Relaxed structures from a DFT study of these cases:
- trihydrido(trimethylamine)aluminium adsorbed on a full inhibitor layer of butanethiol (bound by BuSH → C4H9S* + ½ H2; 6.1 per nm²) on bare Cu(111)
- the reaction AlH3(NMe3) → AlH3* + NMe3* (AlH3(NMe3) = trihydrido(trimethylamine)aluminium) at a full inhibitor layer of butanethiol (bound by BuSH → C4H9S* + ½ H2; 6.1 per nm²) on bare Cu(111)
- the reaction [C4H9S]* + AlH3(NMe3) → [C4H9S]AlH3* + NMe3 (AlH3(NMe3) = trihydrido(trimethylamine)aluminium) at a full inhibitor layer of butanethiol (bound by BuSH → C4H9S* + ½ H2; 6.1 per nm²) on bare Cu(111)
- the reaction AlH3(NMe3) → AlH2(NMe3)* + H* (AlH3(NMe3) = trihydrido(trimethylamine)aluminium) at a full inhibitor layer of butanethiol (bound by BuSH → C4H9S* + ½ H2; 6.1 per nm²) on bare Cu(111)
- trihydrido(trimethylamine)aluminium adsorbed on a full inhibitor layer of butanethiol (bound by BuSH → C4H9S* + ½ H2; 6.1 per nm²), less one molecule per cell, on bare Cu(111)
- the reaction AlH3(NMe3) → AlH3* + NMe3* (AlH3(NMe3) = trihydrido(trimethylamine)aluminium) at a full inhibitor layer of butanethiol (bound by BuSH → C4H9S* + ½ H2; 6.1 per nm²), less one molecule per cell, on bare Cu(111)
- the reaction [C4H9S]* + AlH3(NMe3) → H* + [C4H9S]AlH2(NMe3) (AlH3(NMe3) = trihydrido(trimethylamine)aluminium) at a full inhibitor layer of butanethiol (bound by BuSH → C4H9S* + ½ H2; 6.1 per nm²), less one molecule per cell, on bare Cu(111)

They can include metastable forms and reference structures, such as a clean host or a free molecule. Learned potentials proposed many of the starting structures, and made any amorphous part.

A slab (AlC35Cu108H84NS8), relaxed in r2SCAN+rVV10 with the first 54 atoms held:
237
Lattice="13.0813 0 0 -6.5407 11.3288 0 0 0 30" pbc="T T F"
Cu 2.907 0 6
Cu 7.267 0 6
Cu 11.628 0 6
Cu 0.727 1.259 6
Cu 5.087 1.259 6
Cu 9.448 1.259 6
Cu -1.454 2.518 6
Cu 2.907 2.518 6
Cu 7.267 2.518 6
Cu 0.727 3.776 6
Cu 5.087 3.776 6
Cu 9.448 3.776 6
Cu -1.454 5.035 6
Cu 2.907 5.035 6
Cu 7.267 5.035 6
Cu -3.634 6.294 6
Cu 0.727 6.294 6
Cu 5.087 6.294 6
Cu -1.454 7.553 6
Cu 2.907 7.553 6
Cu 7.267 7.553 6
Cu -3.634 8.811 6
Cu 0.727 8.811 6
Cu 5.087 8.811 6
Cu -5.814 10.07 6
Cu -1.453 10.07 6
Cu 2.907 10.07 6
Cu 1.454 0 8.056
Cu 5.814 0 8.056
Cu 10.174 0 8.056
Cu -0.727 1.259 8.056
Cu 3.634 1.259 8.056
Cu 7.994 1.259 8.056
Cu 1.454 2.518 8.056
Cu 5.814 2.518 8.056
Cu 10.174 2.518 8.056
Cu -0.727 3.776 8.056
Cu 3.634 3.776 8.056
Cu 7.994 3.776 8.056
Cu -2.907 5.035 8.056
Cu 1.454 5.035 8.056
Cu 5.814 5.035 8.056
Cu -0.727 6.294 8.056
Cu 3.634 6.294 8.056
Cu 7.994 6.294 8.056
Cu -2.907 7.553 8.056
Cu 1.454 7.553 8.056
Cu 5.814 7.553 8.056
Cu -5.087 8.811 8.056
Cu -0.727 8.811 8.056
Cu 3.634 8.811 8.056
Cu -2.907 10.07 8.056
Cu 1.454 10.07 8.056
Cu 5.814 10.07 8.056
Cu 6.527 1.241 10.127
Cu 2.167 1.267 10.143
Cu 10.894 1.257 10.135
Cu -0.007 2.521 10.083
Cu 4.347 2.526 10.115
Cu 8.717 2.498 10.082
Cu 6.545 3.746 10.096
Cu 2.187 3.757 10.073
Cu 10.902 3.769 10.11
Cu -0.007 5.041 10.139
Cu 4.363 5.022 10.108
Cu 8.7 5.028 10.117
Cu -2.189 6.29 10.112
Cu 2.156 6.29 10.094
Cu 6.538 6.286 10.09
Cu -0.011 7.529 10.122
Cu 4.377 7.528 10.071
Cu 8.73 7.524 10.114
Cu -2.2 8.802 10.141
Cu 2.147 8.808 10.12
Cu 6.549 8.807 10.103
Cu -4.365 10.066 10.1
Cu -0.011 10.065 10.096
Cu 4.346 10.068 10.106
Cu -2.189 11.318 10.082
Cu 2.182 11.3 10.107
Cu 6.542 11.316 10.098
Cu 0.714 1.281 12.141
Cu 5.094 1.269 12.131
Cu 7.279 2.536 12.15
Cu 5.125 3.734 12.15
Cu 9.405 3.726 12.093
Cu 0.764 3.786 12.119
Cu 2.924 5.045 12.116
Cu 7.241 5.02 12.145
Cu 2.963 7.529 12.067
Cu 7.264 7.488 12.118
Cu 5.113 8.799 12.079
Cu -1.482 10.148 12.13
Cu -3.659 11.297 12.118
Cu 0.743 11.258 12.139
Cu 5.073 11.261 12.148
Cu 9.463 1.224 12.155
Cu -1.447 2.595 12.158
Cu 2.898 2.602 12.25
Cu -1.376 5.048 12.169
Cu 5.094 6.325 12.185
Cu 9.438 6.268 12.198
Cu -1.481 7.514 12.162
Cu -3.661 8.792 12.177
Cu 0.684 8.806 12.171
Cu 2.929 10.018 12.191
Cu -5.829 10.121 12.161
Cu 0.742 6.315 12.253
H 2.16 3.962 13.14
S 3.675 1.227 13.91
S 7.93 1.244 13.915
S 12.293 1.27 13.89
S -2.781 4.998 13.909
S 7.862 8.85 13.929
S -0.931 8.93 13.929
S 5.677 5.038 13.989
H 0.652 6.353 13.952
Al 2.354 6.377 14.136
S 3.024 8.701 14.155
H 7.607 6.071 14.995
H 7.696 4.302 15.093
H 9.727 2.207 15.199
H 5.331 2.427 15.169
C 7.04 5.166 15.233
H -1.591 6.635 15.197
H 4.992 9.621 15.18
H -3.756 10.253 15.226
H 9.708 0.44 15.321
H 1.087 0.617 15.252
H 0.856 2.37 15.265
H 4.985 7.853 15.309
H 0.715 9.97 15.336
H 5.457 0.676 15.406
C 9.084 1.337 15.358
C 0.342 1.409 15.351
C 4.762 1.518 15.377
H -3.336 8.551 15.394
C 4.373 8.752 15.421
C -4.168 9.253 15.395
C -2.379 5.923 15.452
C 0.054 9.112 15.482
H 2.79 5.823 15.559
H 0.677 8.216 15.552
H -3.283 6.477 15.717
H -1.04 4.488 16.33
H 12.066 0.347 16.627
C -0.458 1.292 16.633
C 8.292 1.43 16.649
C 3.942 1.627 16.648
H 7.667 2.331 16.631
H 3.312 2.524 16.602
C -1.982 4.99 16.579
C 6.468 5.217 16.638
H 7.315 9.944 16.648
H 7.598 0.584 16.712
H 3.257 0.774 16.713
H 11.87 2.086 16.665
H 10.341 4.204 16.675
H 5.801 6.083 16.736
H 7.537 8.211 16.673
C -4.999 9.163 16.661
C -0.802 9.248 16.723
H -1.415 10.155 16.67
H 5.841 4.335 16.811
H -1.502 8.41 16.78
C 3.721 8.854 16.791
H 3.068 9.736 16.81
H 3.07 7.986 16.95
H 8.18 6.182 17.505
H 8.247 4.433 17.562
C 7.572 5.289 17.688
H 1.192 0.592 17.824
H 9.879 2.295 17.813
H 5.407 9.778 17.76
H 9.826 0.551 17.873
H 5.476 0.786 17.898
C 0.42 1.367 17.878
C 9.192 1.445 17.879
C 4.818 1.662 17.898
H 0.957 2.322 17.879
H 5.484 2.53 17.855
H 2.791 4.838 17.882
H 1.165 5.519 17.897
C -1.857 5.735 17.907
H -0.997 6.412 17.865
H 5.341 8.041 17.95
H -3.395 8.483 17.909
C 4.72 8.944 17.938
C -4.149 9.276 17.922
H 0.774 10.101 17.922
H -3.586 10.216 17.9
H -2.738 6.373 18.04
H 0.685 8.362 18.004
C 0.065 9.267 17.982
C 1.945 5.086 18.526
H -0.847 4.17 19.015
H 1.554 4.151 18.971
C -1.734 4.801 19.1
C 7.044 5.317 19.114
H 12.205 0.244 19.21
C -0.371 1.212 19.171
C 8.413 1.519 19.185
C 4.009 1.699 19.187
H 7.803 2.425 19.225
H 3.358 2.575 19.216
H 10.475 4.145 19.168
C -4.956 9.186 19.208
H 7.739 0.665 19.293
H 3.37 0.815 19.277
H -1.141 1.981 19.257
H 6.464 4.416 19.335
H 6.387 6.175 19.273
H 7.587 8.237 19.265
C 4.031 9.113 19.286
C -0.744 9.373 19.268
H -5.695 9.987 19.272
H 3.444 10.037 19.311
H -1.363 10.273 19.273
H -1.414 8.516 19.384
N 2.358 6.036 19.539
H 3.352 8.276 19.465
H 4.268 5.211 19.675
H 7.856 5.377 19.843
H 0.434 6.812 19.79
H 0.278 1.287 20.046
H 9.082 1.527 20.049
H -1.659 5.353 20.039
H 4.657 1.733 20.066
H 4.755 9.158 20.103
H -4.309 9.257 20.086
H -0.093 9.408 20.143
C 3.446 5.499 20.331
C 1.247 6.407 20.393
H 3.142 4.608 20.912
H 0.853 5.546 20.965
H 3.808 6.255 21.031
H 1.566 7.172 21.104

A slab (AlC35Cu108H84NS8), relaxed in r2SCAN+rVV10 with the first 54 atoms held:
237
Lattice="13.0813 0 0 -6.5407 11.3288 0 0 0 30" pbc="T T F"
Cu 2.907 0 6
Cu 7.267 0 6
Cu 11.628 0 6
Cu 0.727 1.259 6
Cu 5.087 1.259 6
Cu 9.448 1.259 6
Cu -1.454 2.518 6
Cu 2.907 2.518 6
Cu 7.267 2.518 6
Cu 0.727 3.776 6
Cu 5.087 3.776 6
Cu 9.448 3.776 6
Cu -1.454 5.035 6
Cu 2.907 5.035 6
Cu 7.267 5.035 6
Cu -3.634 6.294 6
Cu 0.727 6.294 6
Cu 5.087 6.294 6
Cu -1.454 7.553 6
Cu 2.907 7.553 6
Cu 7.267 7.553 6
Cu -3.634 8.811 6
Cu 0.727 8.811 6
Cu 5.087 8.811 6
Cu -5.814 10.07 6
Cu -1.453 10.07 6
Cu 2.907 10.07 6
Cu 1.454 0 8.056
Cu 5.814 0 8.056
Cu 10.174 0 8.056
Cu -0.727 1.259 8.056
Cu 3.634 1.259 8.056
Cu 7.994 1.259 8.056
Cu 1.454 2.518 8.056
Cu 5.814 2.518 8.056
Cu 10.174 2.518 8.056
Cu -0.727 3.776 8.056
Cu 3.634 3.776 8.056
Cu 7.994 3.776 8.056
Cu -2.907 5.035 8.056
Cu 1.454 5.035 8.056
Cu 5.814 5.035 8.056
Cu -0.727 6.294 8.056
Cu 3.634 6.294 8.056
Cu 7.994 6.294 8.056
Cu -2.907 7.553 8.056
Cu 1.454 7.553 8.056
Cu 5.814 7.553 8.056
Cu -5.087 8.811 8.056
Cu -0.727 8.811 8.056
Cu 3.634 8.811 8.056
Cu -2.907 10.07 8.056
Cu 1.454 10.07 8.056
Cu 5.814 10.07 8.056
Cu 2.17 1.236 10.133
Cu 6.528 1.245 10.135
Cu 10.872 1.239 10.133
Cu -0.025 2.501 10.082
Cu 4.346 2.504 10.081
Cu 8.72 2.521 10.117
Cu 2.166 3.724 10.074
Cu 10.88 3.74 10.113
Cu 6.549 3.755 10.088
Cu -0.002 5.003 10.089
Cu 4.358 5.043 10.083
Cu 8.722 5.022 10.1
Cu -2.195 6.291 10.098
Cu 2.185 6.301 10.092
Cu 6.537 6.304 10.103
Cu -0.014 7.547 10.063
Cu 8.719 7.528 10.104
Cu 4.345 7.553 10.136
Cu -2.19 8.803 10.141
Cu 6.537 8.814 10.123
Cu -4.356 10.062 10.093
Cu 0 10.058 10.104
Cu 4.348 10.064 10.093
Cu -2.17 11.303 10.11
Cu 2.177 11.306 10.101
Cu 6.54 11.321 10.12
Cu 2.168 8.784 10.164
Cu 2.881 4.982 12.031
Cu 11.66 0.012 12.144
Cu 0.732 3.793 12.14
Cu 5.108 3.787 12.056
Cu -1.436 5.013 12.085
Cu 7.247 5.046 12.087
Cu 0.708 6.268 12.055
Cu -1.449 7.475 12.139
Cu -3.625 8.786 12.145
Cu -3.616 11.274 12.144
Cu 0.717 11.269 12.133
Cu 9.409 1.25 12.161
Cu 0.738 1.311 12.159
Cu 5.088 1.275 12.162
Cu 11.56 2.49 12.164
Cu 2.939 2.552 12.171
Cu 7.244 2.592 12.159
Cu 9.455 3.781 12.211
Cu -3.611 6.291 12.179
Cu 5.105 6.276 12.214
Cu 7.27 7.515 12.158
Cu 0.722 8.753 12.168
Cu 5.101 8.876 12.178
Cu 2.853 10.015 12.156
Cu -1.444 10.089 12.179
Cu -5.79 10.161 12.153
Cu 2.886 7.507 12.347
H 4.574 7.601 13.031
H 2.506 4.409 13.476
S 7.873 1.359 13.919
S 7.95 8.872 13.916
S 3.569 1.204 13.955
S -0.157 2.487 13.966
S -0.714 8.854 13.962
S 4.167 10.398 13.969
S 9.248 5.099 14.082
H 2.636 7.415 14.111
Al 3.287 5.858 14.173
S 5.412 5.13 14.547
H 0.517 4.938 14.92
H -1.848 6.11 15.038
H 12.685 0.387 15.128
H 5.494 0.525 15.249
H 9.255 2.804 15.23
H -1.828 4.339 15.208
H 4.293 8.355 15.222
H -3.262 9.748 15.154
H 0.751 10.324 15.191
H 9.821 1.113 15.294
C -2.449 5.235 15.303
H 0.69 6.664 15.308
H -3.397 7.993 15.32
H 1.282 8.65 15.313
C -3.959 8.93 15.349
H 1.213 1.097 15.362
C 0.14 1.31 15.36
C 4.723 1.282 15.398
C 8.947 1.765 15.369
H 5.202 2.264 15.354
C 0.405 9.303 15.37
H 5.789 9.295 15.363
C 4.698 9.357 15.389
H 2.173 3.379 15.516
H 7.239 6.294 15.531
C 0.867 5.651 15.668
N 2.313 5.442 15.899
C 6.25 6.036 15.918
H 5.711 6.965 16.108
C 2.548 4.041 16.299
H 3.619 3.88 16.413
H 0.326 5.488 16.603
H -5.218 10.084 16.647
H 3.554 0.058 16.717
H 7.777 0.539 16.681
C 3.957 1.074 16.692
C 8.184 1.555 16.665
H 3.082 1.728 16.712
C -0.325 1.948 16.659
H 11.664 2.031 16.655
H 7.319 2.225 16.689
H 0.047 2.976 16.703
C -3.046 5.359 16.698
H 9.42 6.264 16.743
H 2.646 7.373 16.65
H -0.882 8.184 16.674
H 7.579 8.354 16.726
C -4.713 9.11 16.656
C -0.362 9.15 16.672
H -1.151 9.908 16.704
H 3.088 9.977 16.675
C 4.185 9.964 16.685
H 4.496 11.013 16.727
H 9.344 4.525 16.86
H 7.044 4.351 16.982
C 2.776 6.34 16.97
H 2.035 3.833 17.245
C 6.348 5.177 17.169
H 3.83 6.151 17.169
H 5.38 4.707 17.382
H -1.367 4.5 17.725
H -1.361 6.256 17.692
H 5.262 2.33 17.848
C -2.01 5.382 17.819
H -3.009 9.74 17.82
H 12.812 0.19 17.907
H 1.231 1.082 17.866
H 9.911 1.106 17.866
C 0.143 1.204 17.905
C 4.804 1.337 17.932
C 9.042 1.77 17.909
H 9.444 2.789 17.904
H 2.199 6.164 17.885
H -3.319 8.032 17.896
H 4.403 8.192 17.892
H 1.262 8.471 17.91
C -3.816 9.007 17.888
C 4.691 9.246 17.933
C 0.501 9.258 17.925
H 5.786 9.255 17.931
H 1.05 10.203 17.911
H 5.64 0.63 17.963
H 7.776 6.398 18.212
C 6.786 5.971 18.393
H 6.11 6.823 18.527
C 4.001 1.255 19.223
C 8.285 1.523 19.209
C -0.246 1.925 19.189
H 3.206 2.006 19.237
H 11.753 2.069 19.248
H 0.215 2.917 19.233
C -2.622 5.407 19.213
H -0.876 8.219 19.244
C -4.572 9.216 19.194
C -0.311 9.155 19.21
C 4.174 9.858 19.228
H -5.056 10.196 19.214
H 3.525 0.278 19.333
H 7.971 0.48 19.293
H 7.384 2.137 19.264
H 7.728 8.463 19.327
H 3.082 9.83 19.266
H -1.031 9.974 19.288
H 4.477 10.904 19.321
H 9.832 4.529 19.382
H -3.249 6.29 19.361
H 7.506 4.299 19.566
C 6.808 5.132 19.662
H 5.82 4.712 19.87
H -1.85 5.415 19.986
H 0.07 1.373 20.077
H 4.632 1.42 20.099
H 8.903 1.752 20.081
H -3.902 9.156 20.056
H 0.331 9.192 20.094
H 4.554 9.324 20.101
H 7.113 5.721 20.529

A slab (C28Cu108H64S7), relaxed in r2SCAN+rVV10 with the first 54 atoms held:
207
Lattice="13.0813 0 0 -6.5407 11.3288 0 0 0 30" pbc="T T F"
Cu 2.907 0 6
Cu 7.267 0 6
Cu 11.628 0 6
Cu 0.727 1.259 6
Cu 5.087 1.259 6
Cu 9.448 1.259 6
Cu -1.454 2.518 6
Cu 2.907 2.518 6
Cu 7.267 2.518 6
Cu 0.727 3.776 6
Cu 5.087 3.776 6
Cu 9.448 3.776 6
Cu -1.454 5.035 6
Cu 2.907 5.035 6
Cu 7.267 5.035 6
Cu -3.634 6.294 6
Cu 0.727 6.294 6
Cu 5.087 6.294 6
Cu -1.454 7.553 6
Cu 2.907 7.553 6
Cu 7.267 7.553 6
Cu -3.634 8.811 6
Cu 0.727 8.811 6
Cu 5.087 8.811 6
Cu -5.814 10.07 6
Cu -1.453 10.07 6
Cu 2.907 10.07 6
Cu 1.454 0 8.056
Cu 5.814 0 8.056
Cu 10.174 0 8.056
Cu -0.727 1.259 8.056
Cu 3.634 1.259 8.056
Cu 7.994 1.259 8.056
Cu 1.454 2.518 8.056
Cu 5.814 2.518 8.056
Cu 10.174 2.518 8.056
Cu -0.727 3.776 8.056
Cu 3.634 3.776 8.056
Cu 7.994 3.776 8.056
Cu -2.907 5.035 8.056
Cu 1.454 5.035 8.056
Cu 5.814 5.035 8.056
Cu -0.727 6.294 8.056
Cu 3.634 6.294 8.056
Cu 7.994 6.294 8.056
Cu -2.907 7.553 8.056
Cu 1.454 7.553 8.056
Cu 5.814 7.553 8.056
Cu -5.087 8.811 8.056
Cu -0.727 8.811 8.056
Cu 3.634 8.811 8.056
Cu -2.907 10.07 8.056
Cu 1.454 10.07 8.056
Cu 5.814 10.07 8.056
Cu 6.53 1.245 10.131
Cu 10.881 1.231 10.14
Cu 2.175 1.255 10.132
Cu -0.013 2.52 10.092
Cu 4.349 2.505 10.081
Cu 8.715 2.506 10.11
Cu 6.542 3.747 10.096
Cu 10.892 3.74 10.112
Cu 2.174 3.754 10.118
Cu -0.029 5.007 10.133
Cu 4.352 5.034 10.072
Cu 8.731 5.02 10.108
Cu -2.183 6.288 10.105
Cu 2.178 6.291 10.073
Cu 6.54 6.302 10.095
Cu -0.013 7.536 10.074
Cu 8.715 7.535 10.102
Cu 4.36 7.56 10.064
Cu -2.19 8.797 10.14
Cu 2.165 8.801 10.141
Cu 6.532 8.811 10.142
Cu -4.362 10.073 10.092
Cu -0.005 10.058 10.09
Cu 4.355 10.057 10.109
Cu -2.179 11.312 10.1
Cu 2.184 11.297 10.104
Cu 6.538 11.325 10.132
Cu 0.738 1.293 12.149
Cu 5.086 1.298 12.146
Cu 5.091 3.832 12.088
Cu 7.248 5.038 12.088
Cu 2.918 5.058 12.114
Cu 0.755 6.267 12.095
Cu 5.083 6.279 12.127
Cu 2.901 7.496 12.139
Cu -3.618 8.814 12.13
Cu -1.44 10.127 12.147
Cu -3.626 11.299 12.141
Cu 0.721 11.274 12.111
Cu 9.423 1.23 12.156
Cu 11.579 2.446 12.159
Cu 2.937 2.624 12.189
Cu 7.224 2.6 12.184
Cu 9.441 3.736 12.161
Cu 0.774 3.825 12.191
Cu -1.453 5.002 12.167
Cu -3.636 6.335 12.154
Cu -1.424 7.481 12.155
Cu 7.254 7.477 12.178
Cu 0.733 8.757 12.159
Cu 5.066 8.782 12.194
Cu 2.872 10.003 12.2
Cu -5.809 10.139 12.166
Cu 5.099 11.273 12.198
H 4.342 7.426 13.048
S 3.6 1.3 13.918
S 7.957 1.392 13.91
S -0.089 2.504 13.921
S -5.094 8.841 13.882
S -0.786 8.861 13.916
S 10.102 5.144 13.954
S 4.125 10.325 14.082
H 3.906 8.095 14.964
H 5.592 8.632 15.046
H 9.941 2.124 15.09
H -1.292 6.437 15.087
H 1.135 9.78 15.076
H 1.2 0.915 15.199
H 5.295 2.443 15.189
H -0.943 4.694 15.164
C 4.557 8.931 15.229
H -3.403 9.87 15.234
H 12.531 0.581 15.27
H 5.463 0.688 15.305
C 0.212 1.362 15.345
C -1.722 5.452 15.284
H 0.992 8.023 15.307
H -3.311 8.102 15.302
C 0.44 8.968 15.307
C 4.748 1.512 15.353
C 8.881 2.098 15.355
C -3.989 8.956 15.359
H 8.526 3.126 15.462
H 9.043 0.267 16.435
C 8.626 1.266 16.594
C 0.119 2.138 16.644
H 3.256 2.354 16.646
C -4.798 8.958 16.641
C -0.308 9.188 16.609
H -5.509 9.793 16.627
H -0.82 10.157 16.573
H 3.366 0.605 16.715
H 7.547 1.14 16.74
C 3.966 1.52 16.652
H -0.853 2.645 16.691
H 0.878 2.93 16.65
C -2.374 5.371 16.652
H -3.169 6.124 16.729
H 7.688 8.04 16.695
H -1.099 8.435 16.702
C 4.345 9.334 16.676
H 10.216 4.399 16.763
H 3.33 9.725 16.801
H 5.028 10.149 16.941
H 3.839 7.361 17.358
H 5.544 7.737 17.485
C 4.543 8.157 17.627
H 10.302 2.084 17.667
H -0.594 4.79 17.71
H -0.856 6.519 17.67
H 1.266 0.759 17.833
C 9.238 1.891 17.845
H 5.47 2.533 17.817
C -1.37 5.558 17.787
H 1.15 8.183 17.831
C 0.596 9.13 17.836
H 1.344 9.925 17.771
H -3.283 9.96 17.802
H 12.619 0.456 17.854
H 5.582 0.786 17.865
C 0.289 1.254 17.875
C 4.87 1.618 17.878
H -3.208 8.216 17.888
C -3.906 9.061 17.876
H 8.774 2.869 18.021
H 9.594 0.058 18.943
C 9.08 1.013 19.078
C 4.348 8.551 19.085
C -0.184 9.265 19.138
C 4.081 1.597 19.181
C 0.16 2.04 19.173
H 3.386 2.438 19.231
H 0.895 2.849 19.215
C -2.032 5.488 19.157
H -0.908 8.454 19.249
C -4.703 9.089 19.172
H -5.382 9.946 19.193
H -0.74 10.206 19.168
H 3.492 0.679 19.268
H 8.026 0.798 19.276
H -0.831 2.493 19.258
H -2.541 4.53 19.294
H -2.781 6.276 19.273
H 7.771 8.186 19.279
H 3.339 8.937 19.254
H 5.054 9.332 19.377
H 4.495 7.701 19.755
H 0.314 1.404 20.047
H 9.496 1.491 19.968
H -1.304 5.597 19.963
H -4.049 9.158 20.044
H 0.48 9.243 20.005
H 4.738 1.654 20.051

A molecule (AlC7H20NS), relaxed in r2SCAN+rVV10:
30
AlC7H20NS
C 3.255 2.945 -1.769
C 2.191 2.054 -1.143
C 2.708 1.302 0.075
C 1.67 0.409 0.74
S 1.201 -1.037 -0.301
H 2.869 3.479 -2.639
H 3.617 3.69 -1.056
H 4.115 2.356 -2.095
H 1.831 1.33 -1.879
H 1.323 2.655 -0.851
H 3.576 0.696 -0.206
H 3.06 2.025 0.823
H 0.775 0.989 0.977
H 2.063 0.003 1.674
Al -0.885 -0.552 -0.9
H -1.307 0.969 -0.648
H -1.393 -1.342 -2.19
C -1.82 -2.918 0.495
N -2.051 -1.459 0.516
C -3.462 -1.172 0.196
C -1.722 -0.926 1.853
H -2.057 -3.301 -0.496
H -0.769 -3.11 0.71
H -2.45 -3.411 1.242
H -3.686 -1.555 -0.798
H -4.124 -1.645 0.929
H -3.618 -0.094 0.206
H -1.882 0.151 1.856
H -2.355 -1.394 2.614
H -0.674 -1.135 2.065
